r2SCAN run on Ra6ThO8 (space group Fm-3m) finished: minimum Th–O interatomic distance = 2.35 Å, minimum Ra–O interatomic distance = 2.82 Å
r2SCAN run on Hf8Ti2FeSb5 (space group I422) finished: minimum Fe–Sb interatomic distance = 2.72 Å, closest Ti–Ti contact distance = 2.72 Å, minimum Ti–Sb interatomic distance = 2.79 Å, minimum Hf–Fe interatomic distance = 2.83 Å
r2SCAN+rVV10 run on C24H32Br6N4Pb (space group P-1) finished: minimum N–H interatomic distance = 1.03 Å, minimum H–C interatomic distance = 1.08 Å, closest C–C contact distance = 1.37 Å, minimum H–Br interatomic distance = 2.29 Å, minimum Pb–Br interatomic distance = 3.00 Å
r2SCAN+rVV10 run on K4AuOBr (space group Cmcm) finished: minimum K–O interatomic distance = 2.55 Å, minimum K–Br interatomic distance = 3.29 Å, minimum K–Au interatomic distance = 3.31 Å
r2SCAN run on NiPdGe2 (space group Pmn21) finished: minimum Pd–Ge interatomic distance = 2.40 Å, minimum Ni–Ge interatomic distance = 2.42 Å
r2SCAN+rVV10 run on RbKCrS3 (space group C2/c) finished: minimum Cr–S interatomic distance = 2.20 Å, minimum K–S interatomic distance = 2.98 Å, minimum Rb–S interatomic distance = 3.33 Å
r2SCAN run on HfRh4Al3 (space group R-3m) finished: minimum Rh–Al interatomic distance = 2.55 Å, minimum Hf–Rh interatomic distance = 2.68 Å
r2SCAN run on La2Fe2P2N (space group C2/m) finished: minimum Fe–N interatomic distance = 1.89 Å, minimum Fe–P interatomic distance = 2.29 Å, minimum La–N interatomic distance = 2.64 Å
r2SCAN run on VCr3Ni12 (space group P4/mmm) finished: closest Ni–Ni contact distance = 2.46 Å, minimum V–Ni interatomic distance = 2.46 Å, minimum Cr–Ni interatomic distance = 2.48 Å
r2SCAN+U run on InUBr5 (space group C2/c) finished: minimum U–Br interatomic distance = 2.73 Å, minimum In–Br interatomic distance = 3.26 Å
r2SCAN run on delafossite AuAlO2 (space group R-3m) finished: minimum Al–O interatomic distance = 1.92 Å, minimum Au–O interatomic distance = 2.11 Å
r2SCAN run on ThRhH6 (space group R-3m) finished: minimum Rh–H interatomic distance = 1.67 Å, minimum Th–H interatomic distance = 2.48 Å